DFT results

According to PET-MAD-S 1.6 (machine-learned potential), ordered Sn0.25Si0.25Ge0.5 (No. 12) has an enthalpy of formation of 0.06 eV per atom.